Computed values

| Formula | Symmetry | System | Theory | Remark | Result |
|---|---|---|---|---|---|
| ordered In0.5Ga0.5S | No. 31 | - | LDA (VWN) | - | calculated energy band gap 1.2 eV |
| Fe2PCl | No. 99 | sheet, 1-layer | r2SCAN+rVV10 | doubtful | heat of formation 0.2 eV per atom |